Computed values

[r²SCAN] cubic In1 Rh1 Ru1 Sc1 (space group F-43m, cubic): ħω_p (intraband, unscreened) = 4.84 eV, lowest plasmon frequency = 13.26 eV, −Re(ε)/Im(ε) at a wavelength of 633 nm = 0.01, solar absorptivity of the opaque material = 47 %, T_lum (film thickness 10 nm) = 33 %, ⟨ε2^inter⟩ (800–2500 nm) = 21
[r²SCAN] Nb2Ru5Si (space group Pbam): ħω_p (intraband, unscreened) = 3.50 eV, lowest principal unscreened plasma frequency = 2.84 eV, lowest plasmon frequency = 17.62 eV, solar absorptivity of the opaque material = 41 %, T_lum (film thickness 10 nm) = 12 %, width of the hyperbolic frequency range = 0.00 eV
[r²SCAN] CaYPt10 (space group Pmmm): ħω_p (intraband, unscreened) = 5.28 eV, lowest principal unscreened plasma frequency = 4.71 eV, lowest plasmon frequency = 21.27 eV, −Re(ε)/Im(ε) at a wavelength of 633 nm = 0.55, solar absorptivity of the opaque material = 31 %, T_lum (film thickness 10 nm) = 23 %
[r²SCAN] YSc3Rh (space group Pmmn): ħω_p (intraband, unscreened) = 2.60 eV, lowest principal unscreened plasma frequency = 1.89 eV, lowest plasmon frequency = 12.30 eV, −Re(ε)/Im(ε) at a wavelength of 633 nm = 0.01, solar absorptivity of the opaque material = 47 %, T_lum (film thickness 10 nm) = 30 %
[r²SCAN] tetragonal In1 N1 Ti1 Y2 (space group P4/mmm, tetragonal): ħω_p (intraband, unscreened) = 1.93 eV, lowest principal unscreened plasma frequency = 1.75 eV, lowest plasmon frequency = 13.78 eV, solar absorptivity of the opaque material = 52 %, T_lum (film thickness 10 nm) = 28 %, width of the hyperbolic frequency range = 0.00 eV
[r²SCAN] tetragonal Co1 La4 Zn3 (space group P4/mmm, tetragonal): ħω_p (intraband, unscreened) = 3.59 eV, lowest principal unscreened plasma frequency = 2.65 eV, lowest plasmon frequency = 11.83 eV, −Re(ε)/Im(ε) at a wavelength of 633 nm = 0.07, solar absorptivity of the opaque material = 39 %, T_lum (film thickness 10 nm) = 21 %
[r²SCAN] tetragonal Ac1 Au2 In2 (space group I4/mmm, tetragonal): ħω_p (intraband, unscreened) = 5.38 eV, lowest principal unscreened plasma frequency = 4.51 eV, lowest plasmon frequency = 12.00 eV, −Re(ε)/Im(ε) at a wavelength of 633 nm = 0.34, solar absorptivity of the opaque material = 38 %, T_lum (film thickness 10 nm) = 30 %
[r²SCAN] tetragonal Co1 Si3 Y1 (space group I4mm, tetragonal): ħω_p (intraband, unscreened) = 4.08 eV, lowest principal unscreened plasma frequency = 3.60 eV, lowest plasmon frequency = 17.65 eV, solar absorptivity of the opaque material = 43 %, T_lum (film thickness 10 nm) = 17 %, width of the hyperbolic frequency range = 0.00 eV
[r²SCAN] La2MnAuC (space group P4/mmm): ħω_p (intraband, unscreened) = 2.93 eV, lowest principal unscreened plasma frequency = 2.52 eV, lowest plasmon frequency = 12.32 eV, −Re(ε)/Im(ε) at a wavelength of 633 nm = 0.06, solar absorptivity of the opaque material = 48 %, T_lum (film thickness 10 nm) = 35 %
[r2SCAN+rVV10] Ca3Rh (space group Cmcm): ħω_p (intraband, unscreened) = 3.31 eV, lowest principal unscreened plasma frequency = 3.07 eV, lowest plasmon frequency = 9.55 eV, −Re(ε)/Im(ε) at a wavelength of 633 nm = 0.44, solar absorptivity of the opaque material = 41 %, T_lum (film thickness 10 nm) = 39 %
[r²SCAN] Hf2PdPt3 (space group P4mm): ħω_p (intraband, unscreened) = 4.44 eV, lowest principal unscreened plasma frequency = 3.79 eV, lowest plasmon frequency = 11.55 eV, solar absorptivity of the opaque material = 51 %, T_lum (film thickness 10 nm) = 38 %, width of the hyperbolic frequency range = 0.00 eV
[r²SCAN] cubic C1 Rh3 Y1 (space group Pm-3m, cubic): ħω_p (intraband, unscreened) = 1.97 eV, lowest plasmon frequency = 7.62 eV, solar absorptivity of the opaque material = 47 %, T_lum (film thickness 10 nm) = 15 %, ⟨ε2^inter⟩ (800–2500 nm) = 25
[r²SCAN] tetragonal Ga1 Ru5 Sc4 (space group P4/mmm, tetragonal): ħω_p (intraband, unscreened) = 5.95 eV, lowest principal unscreened plasma frequency = 4.55 eV, lowest plasmon frequency = 11.56 eV, solar absorptivity of the opaque material = 40 %, T_lum (film thickness 10 nm) = 38 %, width of the hyperbolic frequency range = 0.00 eV
[r²SCAN] Mg5Al (space group P-62m): ħω_p (intraband, unscreened) = 7.28 eV, lowest plasmon frequency = 11.71 eV, −Re(ε)/Im(ε) at a wavelength of 633 nm = 2.7, solar absorptivity of the opaque material = 11 %, T_lum (film thickness 10 nm) = 20 %, width of the hyperbolic frequency range = 0.00 eV
[r²SCAN] rhombohedral Cu3 Ge1 Zn1 (space group R-3m, rhombohedral): ħω_p (intraband, unscreened) = 4.50 eV, lowest principal unscreened plasma frequency = 4.20 eV, lowest plasmon frequency = 14.15 eV, −Re(ε)/Im(ε) at a wavelength of 633 nm = 0.98, solar absorptivity of the opaque material = 29 %, T_lum (film thickness 10 nm) = 20 %
[r²SCAN] tetragonal Ga2 In1 Sr2 (space group P4/mbm, tetragonal): ħω_p (intraband, unscreened) = 3.97 eV, lowest principal unscreened plasma frequency = 2.09 eV, lowest plasmon frequency = 11.03 eV, −Re(ε)/Im(ε) at a wavelength of 633 nm = 0.34, solar absorptivity of the opaque material = 41 %, T_lum (film thickness 10 nm) = 31 %
[r²SCAN] tetragonal La2 Pt2 Zn1 (space group P4/mbm, tetragonal): ħω_p (intraband, unscreened) = 3.94 eV, lowest principal unscreened plasma frequency = 3.87 eV, lowest plasmon frequency = 11.66 eV, −Re(ε)/Im(ε) at a wavelength of 633 nm = 0.26, solar absorptivity of the opaque material = 43 %, T_lum (film thickness 10 nm) = 35 %
[r²SCAN] hexagonal Ac1 Cd5 (space group P6/mmm, hexagonal): ħω_p (intraband, unscreened) = 4.37 eV, lowest principal unscreened plasma frequency = 4.06 eV, lowest plasmon frequency = 8.64 eV, −Re(ε)/Im(ε) at a wavelength of 633 nm = 0.20, solar absorptivity of the opaque material = 33 %, T_lum (film thickness 10 nm) = 15 %
[r²SCAN] Ag5SeO6 (space group C2/m): ħω_p (intraband, unscreened) = 1.74 eV, lowest principal unscreened plasma frequency = 0.57 eV, lowest plasmon frequency = 11.21 eV, solar absorptivity of the opaque material = 75 %, T_lum (film thickness 10 nm) = 71 %, width of the hyperbolic frequency range = 0.32 eV
[r²SCAN] tetragonal Co1 Cu1 La2 (space group P4/mmm, tetragonal): ħω_p (intraband, unscreened) = 3.89 eV, lowest principal unscreened plasma frequency = 3.59 eV, lowest plasmon frequency = 11.06 eV, solar absorptivity of the opaque material = 44 %, T_lum (film thickness 10 nm) = 22 %, width of the hyperbolic frequency range = 0.00 eV
[r²SCAN] orthorhombic Nb1 Rh3 Zn2 (space group Cmmm, orthorhombic): ħω_p (intraband, unscreened) = 2.41 eV, lowest principal unscreened plasma frequency = 2.02 eV, lowest plasmon frequency = 13.58 eV, solar absorptivity of the opaque material = 46 %, T_lum (film thickness 10 nm) = 19 %, width of the hyperbolic frequency range = 0.00 eV
[r²SCAN] B2 ScRh (space group Pm-3m, cubic): ħω_p (intraband, unscreened) = 4.57 eV, lowest plasmon frequency = 10.94 eV, −Re(ε)/Im(ε) at a wavelength of 633 nm = 0.63, solar absorptivity of the opaque material = 41 %, T_lum (film thickness 10 nm) = 46 %, ⟨ε2^inter⟩ (800–2500 nm) = 42
[r²SCAN] orthorhombic Ga1 Ni1 V2 (space group Immm, orthorhombic): ħω_p (intraband, unscreened) = 3.80 eV, lowest principal unscreened plasma frequency = 2.53 eV, lowest plasmon frequency = 17.23 eV, solar absorptivity of the opaque material = 42 %, T_lum (film thickness 10 nm) = 21 %, width of the hyperbolic frequency range = 0.00 eV
[r²SCAN] tetragonal Au2 Ca1 Ga2 (space group P4/nmm, tetragonal): ħω_p (intraband, unscreened) = 5.46 eV, lowest principal unscreened plasma frequency = 3.24 eV, lowest plasmon frequency = 11.23 eV, −Re(ε)/Im(ε) at a wavelength of 633 nm = 0.75, solar absorptivity of the opaque material = 28 %, T_lum (film thickness 10 nm) = 27 %
[r²SCAN] YGe (space group I41/amd): ħω_p (intraband, unscreened) = 2.85 eV, lowest principal unscreened plasma frequency = 2.32 eV, lowest plasmon frequency = 15.19 eV, solar absorptivity of the opaque material = 51 %, T_lum (film thickness 10 nm) = 27 %, width of the hyperbolic frequency range = 0.00 eV
[r²SCAN] orthorhombic Ca3 Rh1 Zn1 (space group Pmmn, orthorhombic): ħω_p (intraband, unscreened) = 3.83 eV, lowest principal unscreened plasma frequency = 2.82 eV, lowest plasmon frequency = 9.65 eV, −Re(ε)/Im(ε) at a wavelength of 633 nm = 0.44, solar absorptivity of the opaque material = 39 %, T_lum (film thickness 10 nm) = 38 %
[r²SCAN] trigonal Ag1 Au2 Ca1 Zn2 (space group P-3m1, trigonal): ħω_p (intraband, unscreened) = 6.24 eV, lowest principal unscreened plasma frequency = 4.78 eV, lowest plasmon frequency = 3.30 eV, width of the transparency window above the plasmon = 0.00 eV, −Re(ε)/Im(ε) at a wavelength of 633 nm = 0.71, solar absorptivity of the opaque material = 25 %
[r²SCAN] orthorhombic B1 C2 V4 (space group Cmcm, orthorhombic): ħω_p (intraband, unscreened) = 2.69 eV, lowest principal unscreened plasma frequency = 2.45 eV, lowest plasmon frequency = 12.29 eV, −Re(ε)/Im(ε) at a wavelength of 633 nm = 0.00, solar absorptivity of the opaque material = 42 %, T_lum (film thickness 10 nm) = 23 %
[r²SCAN] orthorhombic As1 B2 Ni6 (space group Immm, orthorhombic): ħω_p (intraband, unscreened) = 3.39 eV, lowest principal unscreened plasma frequency = 3.05 eV, lowest plasmon frequency = 21.63 eV, −Re(ε)/Im(ε) at a wavelength of 633 nm = 0.24, solar absorptivity of the opaque material = 39 %, T_lum (film thickness 10 nm) = 27 %
[r²SCAN] tetragonal In1 Ir1 Y2 (space group P4/mmm, tetragonal): ħω_p (intraband, unscreened) = 4.69 eV, lowest principal unscreened plasma frequency = 4.07 eV, lowest plasmon frequency = 12.52 eV, −Re(ε)/Im(ε) at a wavelength of 633 nm = 0.13, solar absorptivity of the opaque material = 43 %, T_lum (film thickness 10 nm) = 32 %
[r²SCAN] tetragonal Hf2 Sc1 Si2 (space group P4/mbm, tetragonal): ħω_p (intraband, unscreened) = 2.84 eV, lowest principal unscreened plasma frequency = 2.78 eV, lowest plasmon frequency = 17.67 eV, solar absorptivity of the opaque material = 48 %, T_lum (film thickness 10 nm) = 24 %, width of the hyperbolic frequency range = 0.00 eV
[r²SCAN] orthorhombic Ca1 Mg4 Zn1 (space group Pmma, orthorhombic): ħω_p (intraband, unscreened) = 4.96 eV, lowest principal unscreened plasma frequency = 3.78 eV, lowest plasmon frequency = 10.60 eV, −Re(ε)/Im(ε) at a wavelength of 633 nm = 1.3, solar absorptivity of the opaque material = 23 %, T_lum (film thickness 10 nm) = 23 %